Q: What does PBEsol on HSE06 geometries give for an O vacancy with added H (charge +3; 4.6 Å into the amorphous SiO2 from the interface; nearest its centre are O at 1.0 Å, H at 1.7 Å and Si at 2.0 Å) in a stack of amorphous InGaZnO4 capped with amorphous SiO2 (model no. 2) (remark: atoms' shifts narrowly missed their lab check; one small model of the interface; includes a wider rearrangement of the stack; atoms move off their sites; the passivant doesn't stay bonded at the defect)?
A: The defect-induced initial-state O 1s CLS of a single atom at 1.0 Å from the centre of the defect is 1.41 eV, the defect-induced initial-state Si 2p CLS of a single atom at 2.0 Å from the centre of the defect is 1.79 eV, the defect-induced O 1s XPS binding energy shift in the initial-state approximation for the one atom of the lower-valued of 2 types located 2.3 Å from the center of the defect is 1.97 eV, the defect-induced initial-state O 1s binding-energy shift for one atom 2.3 Å from the defect center (higher-valued of 2 site types at that distance) is 3.86 eV, the defect-induced initial-state O 1s CLS of a single atom at 2.5 Å from the centre of the defect is 1.54 eV and the defect-induced initial-state Si 2p CLS of a single atom at 2.7 Å from the centre of the defect is 2.23 eV.

Q: What does PBEsol on r2SCAN geometries give for an O vacancy (2.2 Å into the amorphous HfO2 from the electrode's outer plane; nearest its centre are N at 0.1 Å, Hf at 1.9 Å and Hf at 2.1 Å) in a stack of a-HfO2 between two TiN(001) contacts (remark: atoms' shifts narrowly missed their lab check; one small model of the interface; the stack has a lower, rebuilt form; includes a wider rearrangement of the stack; atoms move off their sites)?
A: The defect-induced initial-state O 1s CLS of a single atom at 3.1 Å from the centre of the defect is -0.07 eV, the initial-state contribution to the defect-induced O 1s binding-energy shift ΔE_B, averaged over 2 atoms at a distance of 3.2 Å from the defect center is -0.06 eV, the defect-induced initial-state O 1s CLS of a single atom at 3.7 Å from the centre of the defect is 0.00 eV and the defect-induced initial-state Ti 2p CLS of a single atom at 3.7 Å from the centre of the defect is -0.02 eV.

Q: What does PBEsol on HSE06 geometries give for interstitial H (charge -1; 4.2 Å into the monoclinic HfO2 from the interface; nearest its centre are H at 0.0 Å, Hf at 2.1 Å and Hf at 2.1 Å) in a stack of (001)-oriented monoclinic HfO2 on amorphous SiO2 (remark: atoms' shifts narrowly missed their lab check; one small model of the interface)?
A: The initial-state contribution to the defect-induced O 1s binding-energy shift ΔE_B, averaged over 2 atoms at a distance of 2.7 Å from the defect center is 0.04 eV, the defect-induced initial-state Hf 4f CLS of a single atom at 2.7 Å from the centre of the defect is -0.10 eV, the defect-induced initial-state O 1s CLS of a single atom at 2.9 Å from the centre of the defect is 0.10 eV, the initial-state contribution to the defect-induced Hf 4f binding-energy shift ΔE_B, averaged over 2 atoms at a distance of 3.0 Å from the defect center is -0.06 eV, the defect-induced initial-state O 1s CLS of a single atom at 3.1 Å from the centre of the defect is -0.20 eV and the defect-induced initial-state O 1s CLS of a single atom at 3.2 Å from the centre of the defect is -0.09 eV.

Q: What does PBEsol on r2SCAN geometries give for an O vacancy (2.0 Å into the monoclinic HfO2(001) from the electrode's outer plane; nearest its centre are N at 0.2 Å, Hf at 2.0 Å and Hf at 2.0 Å) in a stack of monoclinic HfO2(001) between TaN(001) electrodes (remark: atoms' shifts narrowly missed their lab check; one small model of the interface; the stack has a lower, rebuilt form; atoms move off their sites)?
A: The defect-induced initial-state O 1s CLS of a single atom at 3.4 Å from the centre of the defect is -0.08 eV, the initial-state contribution to the defect-induced O 1s binding-energy shift ΔE_B, averaged over 2 atoms at a distance of 3.5 Å from the defect center is -0.06 eV, the defect-induced initial-state Ta 4f CLS of a single atom at 3.5 Å from the centre of the defect is -0.25 eV and the defect-induced initial-state Ta 4f CLS of a single atom at 3.6 Å from the centre of the defect is 0.05 eV.

Q: What does PBEsol on HSE06 geometries give for interstitial H (charge 0; spin moment 1 μB; 3.7 Å into the amorphous GeO2 from the interface; nearest its centre are H at 0.0 Å, O at 1.0 Å and O at 1.8 Å) in a stack of GeO2-covered Ge(001) (remark: atoms' shifts narrowly missed their lab check; one small model of the interface; the H stays a proton, with its electrons on the stack's own atoms)?
A: The defect-induced initial-state O 1s CLS of a single atom at 1.0 Å from the centre of the defect is 0.37 eV, the defect-induced initial-state O 1s CLS of a single atom at 1.8 Å from the centre of the defect is 0.41 eV, the defect-induced initial-state Ge 2p CLS of a single atom at 2.3 Å from the centre of the defect is 0.04 eV, the defect-induced initial-state Ge 2p CLS of a single atom at 2.7 Å from the centre of the defect is 0.20 eV, the defect-induced O 1s XPS binding energy shift in the initial-state approximation for the one atom of the lower-valued of 2 types located 2.8 Å from the center of the defect is 0.01 eV and the defect-induced initial-state O 1s binding-energy shift for one atom 2.8 Å from the defect center (higher-valued of 2 site types at that distance) is 0.15 eV.

Q: What does PBEsol on HSE06 geometries give for interstitial H (charge -1; 1.3 Å into the amorphous SiO2 from the interface; nearest its centre are H at 0.0 Å, Si at 1.5 Å and H at 2.3 Å) in a stack of SiO2-covered Si(110) (remark: atoms' shifts narrowly missed their lab check; one small model of the interface)?
A: The defect-induced initial-state O 1s CLS of a single atom at 3.0 Å from the centre of the defect is -0.12 eV, the defect-induced initial-state Si 2p CLS of a single atom at 3.2 Å from the centre of the defect is -0.11 eV, the defect-induced initial-state Si 2p CLS of a single atom at 3.5 Å from the centre of the defect is -0.12 eV, the initial-state contribution to the defect-induced O 1s binding-energy shift ΔE_B, averaged over 2 atoms at a distance of 3.7 Å from the defect center is -0.12 eV, the defect-induced initial-state Si 2p CLS of a single atom at 3.7 Å from the centre of the defect is -0.28 eV and the defect-induced initial-state O 1s CLS of a single atom at 3.8 Å from the centre of the defect is -0.17 eV.

Task: estimate the PBEsol on HSE06 geometries result for an O vacancy (charge 0; 1.7 Å into the amorphous SiO2 from the interface at the C face (000-1) of 4H-SiC; nearest its centre are Si at 1.4 Å, Si at 1.4 Å and O at 2.3 Å) in a stack of atomistic model 3 of SiO2 on the basal planes of 4H-SiC (remark: atoms' shifts narrowly missed their lab check; one small model of the interface).
Answer: defect-induced initial-state O 1s binding-energy shift for one atom 2.7 Å from the defect center (higher-valued of 2 site types at that distance) 0.09 eV, defect-induced initial-state C 1s CLS of a single atom at 2.8 Å from the centre of the defect -0.06 eV, defect-induced initial-state O 1s CLS of a single atom at 2.9 Å from the centre of the defect 0.16 eV, defect-induced initial-state C 1s CLS of a single atom at 2.9 Å from the centre of the defect -0.07 eV, defect-induced initial-state Si 2p CLS of a single atom at 3.2 Å from the centre of the defect 0.06 eV and defect-induced initial-state Si 2p CLS of a single atom at 3.3 Å from the centre of the defect -0.13 eV